Calculated properties

## pyrite-type PbO2 in Pa-3, Ir substituting for Pb, 1 in 8
vdW-DF-C09 results
remark: doubtful: the moment doesn't fit the electron count, so bands are partly filled on this k-mesh
net μ_spin per cell: 1.446 μB
largest local magnetic moment (spin contribution): 0.719 μB

## orthorhombic W₂VReS₈ in Imm2, No. 44, neutral Re antisite on the S site (site 4 of 4), 24-atom cell
rVV10 results
net μ_spin per cell: 3 μB
largest local magnetic moment (spin contribution): 2.051 μB